Simulation summary

GGA-PBEsol predicts that K$_{2}$LaYTe$_{4}$ (C2/m) has a formation energy of -1.42 eV/atom.
GGA-PBEsol predicts that RhPtCu$_{2}$ (P4/mmm) has a density ρ of 13.69 g/cc, a mean nearest-neighbour (NN) spacing of 2.551 Å, a unit-cell edge length a of 2.996 Å, a c lattice constant of 5.743 Å and a mean distance d$_{avg}$ of the 14 nearest atoms from the Cu site of 2.729 Å.
GGA-PBE predicts that Pb$_{2}$HfTiO$_{6}$ (Pmm2) (remark: doubtful) has a hole effective mass (harmonic mean over directions) of 0.524 m₀.
GW (G0W0@PBE) gives ordered Sn$_{0.5}$Ge$_{0.5}$O$_{2}$ (Cmmm) (uniaxially strained by +3% along [001]) a calculated minimum direct band gap of 1.855 eV.